Calculated properties

crystal & symmetry & method & remark & result \\
\hline
tetragonal ordered ScZr$_{0.5}$Ti$_{0.5}$Au$_4$ & I4/mmm, no. 139 & DFT-PBEsol & - & shear sound speed (polycrystalline) 1.887 km s⁻¹; Debye temperature from elastic wave velocities 243.1 K \\
cubic ordered Hf$_{0.75}$Zr$_{0.25}$C & Pm$\bar{3}$m, no. 221 & PET-OMAD-S (machine-learned potential) & - & shear sound speed (polycrystalline) 3.674 km s⁻¹; Debye temperature from elastic wave velocities 523.4 K \\
PdB & Cmcm & DFT-PBEsol & - & shear sound speed (polycrystalline) 2.709 km s⁻¹; Debye temperature from elastic wave velocities 419.8 K \\
Zn5S4Se & Imm2 & DFT-PBEsol & - & shear sound speed (polycrystalline) 2.732 km s⁻¹; Debye temperature from elastic wave velocities 336.2 K \\
orthorhombic La$_2$NiZn & Amm2, no. 38 & DFT-PBEsol & - & shear sound speed (polycrystalline) 1.001 km s⁻¹; Debye temperature from elastic wave velocities 117.2 K \\
tetragonal MgTaPt$_2$ & P4/mmm, no. 123 & DFT-PBEsol & - & shear sound speed (polycrystalline) 2.455 km s⁻¹; Debye temperature from elastic wave velocities 325.1 K \\
orthorhombic Ta$_2$FeCoNi$_4$ & Cmmm, no. 65 & PET-OMat-S (machine-learned potential) & - & shear sound speed (polycrystalline) 2.787 km s⁻¹; Debye temperature from elastic wave velocities 400.5 K \\
Ga4S4TeSe & Imm2 & DFT (LDA) & - & shear sound speed (polycrystalline) 2.199 km s⁻¹; Debye temperature from elastic wave velocities 251.0 K \\
tetragonal ordered Co$_2$NiAl$_{0.5}$In$_{2.5}$ & I4/mmm, no. 139 & DFT-PBEsol & - & shear sound speed (polycrystalline) 2.528 km s⁻¹; Debye temperature from elastic wave velocities 349.0 K \\
ScPS2 & Cm & DFT (r2SCAN) & - & shear sound speed (polycrystalline) 2.386 km s⁻¹; Debye temperature from elastic wave velocities 273.5 K \\
tetragonal GaAl$_2$BN$_4$ & I$\bar{4}$, no. 82 & DFT-PBEsol & - & shear sound speed (polycrystalline) 5.846 km s⁻¹; Debye temperature from elastic wave velocities 915.1 K \\
monoclinic Ba$_2$MgO$_2$Cl$_2$ & C2/m, no. 12 & DFT-PBEsol & - & shear sound speed (polycrystalline) 2.128 km s⁻¹; Debye temperature from elastic wave velocities 252.1 K \\
Mg2Cd2Te3S & Pm & PET-MAD-S 1.6 (machine-learned potential) & - & shear sound speed (polycrystalline) 1.464 km s⁻¹; Debye temperature from elastic wave velocities 150.5 K \\
monoclinic InGa$_2$PAs$_2$ & Cm, no. 8 & DFT-PBEsol & - & shear sound speed (polycrystalline) 2.749 km s⁻¹; Debye temperature from elastic wave velocities 317.7 K; harmonic mean of the directional hole effective masses 0.068 m₀ \\
CaTl2Br4 & C2/m & DFT-PBEsol & - & shear sound speed (polycrystalline) 1.187 km s⁻¹; Debye temperature from elastic wave velocities 122.0 K \\
orthorhombic Pt$_4$AgTiCu$_4$ & Pmmm, no. 47 & EAM (force field) & doubtful: it relaxed to a cell whose proportions differ from the given one's by over 8% & shear sound speed (polycrystalline) 1.856 km s⁻¹; Debye temperature from elastic wave velocities 259.3 K \\
Ti2Cu3Ag & P-6m2 & EAM (force field) & - & shear sound speed (polycrystalline) 2.128 km s⁻¹; Debye temperature from elastic wave velocities 288.3 K \\
monoclinic Na$_2$Pb$_2$Se$_3$ & C2/m, no. 12 & DFT-PBEsol & - & shear sound speed (polycrystalline) 1.470 km s⁻¹; Debye temperature from elastic wave velocities 153.8 K \\
Na2AgBi & Cmcm & DFT-PBEsol & - & shear sound speed (polycrystalline) 1.571 km s⁻¹; Debye temperature from elastic wave velocities 173.8 K \\
tetragonal Ca$_3$PbS$_4$ & P4/mmm, no. 123 & DFT (LDA) & - & shear sound speed (polycrystalline) 3.135 km s⁻¹; Debye temperature from elastic wave velocities 365.9 K \\
orthorhombic KNa$_2$ZnH$_5$ & Immm, no. 71 & DFT-PBEsol & - & shear sound speed (polycrystalline) 2.997 km s⁻¹; Debye temperature from elastic wave velocities 423.1 K \\
triclinic Hf$_3$Zr$_3$C & P1, no. 1 & PET-MAD-S 1.6 (machine-learned potential) & - & shear sound speed (polycrystalline) 2.486 km s⁻¹; Debye temperature from elastic wave velocities 298.7 K \\
monoclinic Sc$_2$Te$_2$S & C2/c, no. 15 & PET-OMAD-S (machine-learned potential) & - & shear sound speed (polycrystalline) 2.592 km s⁻¹; Debye temperature from elastic wave velocities 291.4 K \\
monoclinic ordered Mg$_{0.6}$Zn$_{0.4}$Se & C2/m, no. 12 & DFT-PBEsol & - & shear sound speed (polycrystalline) 2.909 km s⁻¹; Debye temperature from elastic wave velocities 357.1 K \\
orthorhombic WMoRhCu & Pmmm, no. 47 & hybrid DFT (HSE06) & - & shear sound speed (polycrystalline) 2.643 km s⁻¹; Debye temperature from elastic wave velocities 366.5 K \\
monoclinic ordered LiIn$_{0.5}$Al$_{0.5}$Se$_{1.5}$S$_{0.5}$ & Cm, no. 8 & PET-MAD-S 1.6 (machine-learned potential) & - & shear sound speed (polycrystalline) 2.292 km s⁻¹; Debye temperature from elastic wave velocities 265.6 K \\
LaYMo2N6 & Amm2 & DFT-PBEsol & - & shear sound speed (polycrystalline) 3.260 km s⁻¹; Debye temperature from elastic wave velocities 449.7 K \\
ZnGa2SeS3 & Cm & DFT-PBEsol & - & shear sound speed (polycrystalline) 2.609 km s⁻¹; Debye temperature from elastic wave velocities 312.3 K \\
cubic ordered Na$_{0.75}$Li$_{0.25}$Br & Pm$\bar{3}$m, no. 221 & DFT (LDA) & - & shear sound speed (polycrystalline) 2.079 km s⁻¹; Debye temperature from elastic wave velocities 241.7 K \\
PtNiGeSi & Pmm2 & SOGGA & - & shear sound speed (polycrystalline) 2.353 km s⁻¹; Debye temperature from elastic wave velocities 331.0 K \\
monoclinic Sr$_2$ZnNAs & P2$_1$/m, no. 11 & DFT-PBEsol & - & shear sound speed (polycrystalline) 2.636 km s⁻¹; Debye temperature from elastic wave velocities 310.7 K \\
triclinic Zn$_6$Se$_2$TeS$_3$ & P1, no. 1 & SevenNet-0+D3(BJ) (machine-learned potential) & - & shear sound speed (polycrystalline) 2.045 km s⁻¹; Debye temperature from elastic wave velocities 245.0 K \\